Simulation summary

Task: estimate the r2SCAN result for LaNi<sub>2</sub>Si<sub>3</sub> (No. 139).
Answer: ω<sub>p</sub> 3.98 eV, square root of the mean-square Fermi velocity 4.47 ×10⁵ m/s, product of resistivity and mean free path 14.4 ×10⁻¹⁶ Ω m², lowest Drude plasma frequency 2.32 eV, highest plasma frequency ω<sub>p</sub> in any direction 4.59 eV and resistivity × MFP along the best axis 10.9 ×10⁻¹⁶ Ω m²